Calculated properties

HSE06 gives Ba$_4$Sr$_2$Ca$_3$(001) surface [C2/m, monoclinic] (9.9 Å film) a vacuum work function of 2.32 eV.
r2SCAN gives an ultrathin sheet of Ta$_5$Te$_2$ a vacuum work function of 3.79 eV.
PBEsol gives Sc$_4$InGaN$_2$(11$\bar{2}$0) surface [P$\bar{6}$m2, hexagonal] (4.8 Å film) a vacuum work function of 3.26 eV.
vdW-DF-cx predicts that the (110) surface of Ca2LaY [P4mm] (5.3 Å film) has a vacuum work function of 1.79 eV.
HISS gives the (101) surface of SrCo2Sb2 [I4/mmm] (12.0 Å film) (remark: doubtful) a vacuum work function of 5.18 eV.
HSE06 gives a (10$\bar{1}$0) surface slab of Ti$_3$Ni$_3$GeSi$_2$ (about 10 Å thick (on the ordered crystal's own axes), with V for the outermost Si) a vacuum work function of 3.43 eV.
LDA predicts that an ultrathin sheet of Hf$_3$Te$_2$ [I4/mmm, tetragonal] (3 layers) has a vacuum work function of 4.24 eV.
HSE06 predicts that La$_2$Sb(001) surface [Pnma, orthorhombic] (21.0 Å film) has a vacuum work function of 2.66 eV.
r²SCAN+SOC gives V$_4$Ru$_4$Ir$_5$(101) surface [I4/m, tetragonal] (10.5 Å film) a vacuum work function of 4.60 eV.
HISS gives a (101) surface slab of MoCr$_8$ (about 8 Å thick ({310} on the underlying cubic axes), with W for the outermost Cr) a vacuum work function of 4.22 eV.
r2SCAN predicts that the (100) surface of LaRuFeP2 [I-4m2] (3.9 Å film) has a vacuum work function of 4.36 eV.
HSE06 predicts that a (100) surface slab of Co$_3$Pt$_2$Ni$_4$ (about 11 Å thick (on the ordered crystal's own axes), with Fe for the outermost Ni) (remark: doubtful) has a vacuum work function of 4.17 eV.
r2SCAN predicts that Ti$_2$Ga$_3$(110) surface [P4/m, tetragonal] (4.4 Å film) has a vacuum work function of 3.78 eV.
r2SCAN gives VPd$_2$NiGe$_2$(001) surface [P$\bar{4}$m2, tetragonal] (19.9 Å film) (remark: doubtful) a vacuum work function of 4.64 eV.
r2SCAN gives MgYPt$_4$Al$_2$(11$\bar{2}$0) surface [R$\bar{3}$m, rhombohedral] (8.6 Å film) a vacuum work function of 4.40 eV.
vdW-DF2 predicts that a (101) surface slab of Sr$_6$Sb$_3$O$_2$ (about 15 Å thick (on the ordered crystal's own axes), with S for the outermost O) (remark: doubtful) has a vacuum work function of 3.21 eV.
HSE06 gives the (001) surface of TaVSi [Pnma] (15.7 Å film) a vacuum work function of 4.27 eV.
HSE06 gives Zr$_2$V$_3$Pt(10$\bar{1}$0) surface [P6$_3$/mmc, hexagonal] (13.2 Å film) a vacuum work function of 3.51 eV.
HSE06 gives the (100) surface of FeCo8 [I4/mmm] (7.4 Å film) (remark: doubtful: the run may have ended in a false, metastable or unconverged electronic or spin state) a vacuum work function of 4.77 eV.
r2SCAN predicts that Pd$_3$In(0001) surface [P6$_3$/mmc, hexagonal] (15.9 Å film) has a vacuum work function of 4.77 eV.
r2SCAN gives Ag$_3$Cu(100) surface [P4/nmm, tetragonal] (4.3 Å film) (remark: doubtful) a vacuum work function of 4.17 eV.
HSE06 predicts that the (101) surface of RhAu4 [I4/m] (10.2 Å film) has a vacuum work function of 5.27 eV.
SCAN+rVV10 predicts that a (11$\bar{2}$0) surface slab of Pt$_7$Ni$_2$ (about 7 Å thick ({211} on the underlying cubic axes)) (remark: doubtful) has a vacuum work function of 5.60 eV.
HSE06 predicts that the (110) surface of Sc3Te2Se2 [C2/m] (3.7 Å film) has a vacuum work function of 4.15 eV.